Crystal & Symmetry & System & Theory & Remark & Result \\
\hline
SrTiGe & P4/nmm & - & SevenNet-0 (machine-learned potential) & doubtful: it relaxed to a cell whose proportions differ from the given one's by over 8% & bulk modulus 21 GPa \\
Hf2ZrSe4Te2 & P3m1 & at 2 GPa & LAK & - & density of states within about 0.2 eV of the Fermi level 0.154 states/eV per atom \\
Pt2Cu & I4/mmm & - & MACE-MPA-0 (machine-learned potential) & - & volume 14.5 Å³ per atom \\
Sn3Si7 & I-4m2 & -1.5% uniaxial strain along [110] & DFT-HSE06 & - & energy relative to the unstrained cell 1.643 meV/atom; uniaxial stress, positive in tension -1.433 GPa \\
Sr2AgP & R-3m & - & DFT-PBEsol & - & formation energy -0.61 eV per atom \\
SrCaAlTaO6 & F-43m & - & BLYP & - & electron effective mass 0.80 electron masses \\
InGaAlP3 & P3m1 & (0001)-plane biaxial strain: +0.5% & DD-RSH-CAM & - & computed band gap 1.93 eV \\
TaIr & Pnma & - & PET-OMat-S (machine-learned potential) & - & bulk modulus 246 GPa \\